DFT results

Ti4VRh3 (space group I4/mmm, No. 139); r2SCAN; bare intraband plasma frequency ħω_p: 2.58 eV; smallest principal Drude plasma energy ħω_p: 2.01 eV; position of the lowest plasmon resonance: 10.23 eV; quasi-static Q_LSPR (−ε_1/ε_2) at 633 nm: 0.34; solar absorptivity of the opaque material: 36 %; luminous transmittance of a 10 nm thick film: 16 %
Ba3Ru4Ga4 (space group I-43m, No. 217); r2SCAN; bare intraband plasma frequency ħω_p: 1.22 eV; position of the lowest plasmon resonance: 11.41 eV; quasi-static Q_LSPR (−ε_1/ε_2) at 633 nm: 0.27; solar absorptivity of the opaque material: 43 %; luminous transmittance of a 10 nm thick film: 40 %; mean ε2 over 800–2500 nm (interband only, no Drude term): 49
La2Ag6Al3 (space group P-62m); r2SCAN; bare intraband plasma frequency ħω_p: 3.44 eV; smallest principal Drude plasma energy ħω_p: 3.10 eV; position of the lowest plasmon resonance: 9.55 eV; quasi-static Q_LSPR (−ε_1/ε_2) at 633 nm: 0.84; solar absorptivity of the opaque material: 35 %; luminous transmittance of a 10 nm thick film: 34 %
La2Zn3Si6 (space group Cmcm, No. 63); r2SCAN; bare intraband plasma frequency ħω_p: 2.42 eV; smallest principal Drude plasma energy ħω_p: 1.59 eV; position of the lowest plasmon resonance: 14.72 eV; solar absorptivity of the opaque material: 48 %; luminous transmittance of a 10 nm thick film: 16 %; width of the hyperbolic frequency range: 0.00 eV